Simulation summary

## O6 Ru1 Ti1 V2 (R3)
PBEsol results
formation energy: -2.20 eV atom⁻¹

## Al1 Cd1 (R3̄m)
PBE results
mean density of states in a window of roughly ±0.2 eV centred on EF: 0.343 states/eV per atom
average vF: 14.35 10⁵ m/s